{"compound": "MgCd2S3", "space_group": "Cmc21", "method": "HSE06 hybrid DFT", "calculated minimum vertical gap between the valence and conduction bands [eV]": 2.93, "density [g/cc]": 3.90, "energy above the convex hull of competing phases [meV/atom]": 5}